Simulation summary

CrB-type calcium monosilicide | DFT-r2SCAN | computed energy band gap 0.0 eV
Ir₂TaTi in Pm | DFT-r2SCAN | computed energy band gap 0.0 eV
InLaLi₂O₄ in I4̄2m | DFT (LDA) | computed energy band gap 3.0 eV
MnP-type PtGe in Pnma | DFT-HSE06 | computed energy band gap 0.0 eV; vs experimental value: band gap 0 eV (B31, a metal, no gap)